Computed values

The (001) surface of Pd5S2 (C2/c) (10.7 Å film) was studied in HSEsol, where its theoretical band gap equals 0.00 eV.
triclinic Ir3Co4(010) surface (P-1, No. 2) (film thickness 10.4 Å) was studied in MACE-MPA-0 (machine-learned potential), where its surface energy equals 2.46 J/m².
Within DFT (r2SCAN), OsSi2 (Cmce) is found to have a theoretical band gap of 1.10 eV. As measured, it has a band gap of 1.4 eV (β-FeSi2 type, orthorhombic, 300 K, indirect).
Within hybrid DFT (HSE06), a 2D slab of monoclinic MnGeS4 (C2/m, No. 12) (2L) (remark: doubtful) is found to have a theoretical band gap of 0.37 eV.
trigonal Nb2CSe2 (P-3m1, No. 164) was studied in PBEsol+DMFT, where its largest lasting moment of a d shell in the paramagnet equals 0.036 μB, its largest instantaneous moment of a d shell equals 1.670 μB and its mass enhancement of the quasiparticles equals 1.054.
Within MACE-MPA-0 (machine-learned potential), monoclinic Sn2SeSO10 (C2, No. 5) is found to have a shear modulus (Hill average) of 29.21 GPa, a Young's modulus (Hill average) of 74.65 GPa, a highest zone-centre vibration of the computed cell of 1015 cm⁻¹, an energy of mixing from SnSO5 and SnSeO5 in the C2/c structure of 5.224 meV/atom, a Poisson's ratio (Hill average) of 0.278 and a longitudinal speed of sound in a polycrystal of 4.789 km/s.
Within HSE03, zinc substituting for copper in cubic TiCoCuAl (F-43m, No. 216) (1 in every 8 substituted) is found to have a density of states within about 0.4 eV of the Fermi level of 0.614 states/eV per atom.
tetragonal NaBGeO4 (I-4, No. 82) was studied in DFT (PBEsol) (remark: without LO-TO splitting), where its highest zone-center phonon equals 927 cm⁻¹.
Within DFT (PBEsol), La3LuAl4O12 (Im-3m) is found to have a volume of 10.5 Å³ per atom.
Within PET-OMAD-S (machine-learned potential), Zr2NbCN2 (I4/mmm) is found to have a shear modulus (Hill average) of 155.2 GPa, a Young's modulus (Hill average) of 380.8 GPa, an elastic constant C11 of 460.1 GPa, an elastic constant C12 of 202.7 GPa, an elastic constant C13 of 81.39 GPa and an elastic constant C33 of 455.5 GPa.
Within DFT (r2SCAN), rhombohedral MgTi3O6(11-20) surface (R-3, No. 148) (film thickness 5.2 Å) is found to have a surface energy of 1.38 J/m².
Within DFT (r2SCAN), bismuth substituting for germanium in tetragonal Mo3Ge2Si4 (I4/mmm, No. 139) (doped with 25% bismuth) is found to have a lattice constant a of 3.276 Å, a lattice constant c of 24.51 Å, a mean distance from the doped site to its 10 nearest neighbours of 2.830 Å and a change in volume per atom of 5.009 %.